HfWGe₂Si₂ in No. 99 | WC (remark: doubtful: it includes the strain energy of another functional's geometry) | E$_f$ -0.3 eV atom⁻¹
WZrS$_2$Te$_2$ in P3m1, #156 | rev-vdW-DF2 | E$_f$ -0.7 eV atom⁻¹
Hg$_4$S$_2$SeTe in C2/m, #12 | PET-OMat-S (machine-learned potential) | E$_f$ 0.0 eV atom⁻¹
Zn$_4$SSe$_2$Te in Amm2, #38 | LDA | E$_f$ -0.6 eV atom⁻¹
Sc$_2$C in P6$_3$/mmc, #194 | PBEsol | E$_f$ -0.5 eV atom⁻¹
ScBiO$_3$ in R3c, #161 | HSE06 | E$_f$ -2.4 eV atom⁻¹
HfCs$_2$F$_6$ in Fm$\bar{3}$m, #225 | HSE06 | E$_f$ -3.6 eV atom⁻¹
Cd$_5$PbSe$_6$ in R3, #146 | AM05 | E$_f$ -0.5 eV atom⁻¹
BeCsP in P6$_3$/mmc, #194 | r²SCAN | E$_f$ -0.5 eV atom⁻¹
SnSrLi$_2$Te$_2$Se$_2$ in Fmm2, #42 | PET-OMat-S (machine-learned potential) | E$_f$ -1.0 eV atom⁻¹
Ru$_2$LuB$_2$ in I4/mmm, #139 | r²SCAN | E$_f$ -0.5 eV atom⁻¹
Hf4CN2 in I4/mmm | PET-OMat-S (machine-learned potential) | E$_f$ -1.4 eV atom⁻¹
V$_2$ZrC$_2$ in R$\bar{3}$m, #166 | vdW-DF-cx | E$_f$ -0.6 eV atom⁻¹
MoWSe$_3$Te in P3m1, #156 | optB86b-vdW | E$_f$ -0.5 eV atom⁻¹
PdTiZr in P4/nmm, #129 | HSE06 | E$_f$ -0.5 eV atom⁻¹
MgKBO$_3$ in C2/c, #15 | PBEsol | E$_f$ -2.4 eV atom⁻¹